Nb2VCo3 in P63/mmc, (10-12) surface | DFT (r2SCAN) | vacuum work function 4.07 eV
Rb3FeO3 in C2/m | DFT (r2SCAN) | shear modulus 16 GPa | elastic modulus 41 GPa
Mg2Zn3SeS4 in I-4m2 | DFT (r2SCAN) | formation energy -1.19 eV per atom
ScGe2 (scandium digermanide) in Cmmm, (010)-oriented surface | DFT (r2SCAN) | surface formation energy 0.38 J m⁻²